Computed values

1. ordered Hf$_{0.5}$Ti$_{0.25}$Zr$_{0.25}$Se$_{1.75}$Te$_{0.25}$, freestanding sheet: DFT (PBEsol) energy of formation -1.2 eV/atom